Q: What does r2SCAN give for CuAl2-type FeGe$_2$?
A: The D$_{calc}$ is 7.77 g/cm³, the E$_{compound}$ − E$_{competing}$ phases is 130 meV per atom, the atomisation energy per atom is 4.05 eV/atom and the DOS at the Fermi level is 0.15 per eV per atom.
As measured, it has a density of 7.7 g/cm³ (tetragonal).

Task: estimate the r2SCAN result for LaSrC$_4$ [#13].
Answer: atomic volume 18.0 Å³/atom

Q: What does r2SCAN give for Sn$_4$AlGaNa$_2$ [#4]?
A: The ΔE$_f$ is -0.18 eV/atom.

Task: estimate the r2SCAN+D4 result for PtTe [#186].
Answer: bulk modulus 55 GPa

Task: estimate the HSE06 result for (OF2)(PF5) [P-1].
Answer: theoretical energy band gap 5.94 eV

Q: What does PBEsol give for TaGeAs [#129]?
A: The shear elastic modulus is 101 GPa and the elastic modulus is 252 GPa.

Task: estimate the r2SCAN result for W$_2$SiAs [#187].
Answer: magnetic moment 0.00 μ_B/atom

Task: estimate the HSE06 result for GaSCl [Pbca].
Answer: ΔE$_f$ -1.02 eV/atom

Task: estimate the PBEsol result for Ir$_2$Sb$_3$ [#194].
Answer: theoretical energy band gap 0.00 eV

Task: estimate the HSE06+D3 result for MgGeS2 [P-3m1].
Answer: theoretical energy band gap 0.83 eV

Q: What does r2SCAN give for a (103)-oriented Pb$_2$TeF$_2$ surface [#139]?
A: The surface energy σ is 0.24 J/m².

Task: estimate the r2SCAN result for Pd2Ga2Al [P-3m1].
Answer: magnetic moment 0.00 μ_B/atom

Q: What does r2SCAN give for a (116)-oriented Be$_2$Si$_2$C$_3$ surface [#119]?
A: The surface energy σ is 2.36 J/m².

Q: What does r2SCAN+U give for Cu2Ta4O11 [C2221]?
A: The bulk modulus is 182 GPa.

Q: What does r2SCAN+rVV10 give for NOBF$_4$ [#62]?
A: The bulk modulus is 25 GPa.

Task: estimate the full matrix elements in PBEsol, on HSE06's bands result for HfI$_2$ [#194] (carriers: holes).
Answer: hole mobility calculated with full matrix elements 5300 cm²/Vs